{"formula": "V2Mn3Al", "sg": "No. 65", "case": "+0.8% uniaxial strain parallel to [100]", "xc": "r²SCAN", "remark": "doubtful", "magnetization M [μB per atom]": 0.7}
{"formula": "VAl2F4", "sg": "No. 139", "xc": "LDA", "magnetization M [μB per atom]": 0.3}